Simulation summary

We ran WC on the (010) surface of Ge2BiSbTe5 [Cm] (9.1 Å film) and found that its conduction band minimum below the vacuum level is 4.4 eV. When a sheet of AlGa7Te4Se4 is calculated with GGA-PBE (remark: doubtful), the conduction band minimum below the vacuum level is 3.8 eV. When a (100) slab of cristobalite-type germanium dioxide [P4_12_12] (10.0 Å film) is calculated with PBE0@PBE, the conduction band minimum below the vacuum level is 4.2 eV. We ran HSE06@PBE on a 2D sheet of yellow thallium iodide (3 layers) and found that its conduction band minimum below the vacuum level is 2.7 eV. Experimentally, TlI (Cmcm) has an electron affinity of 3 eV.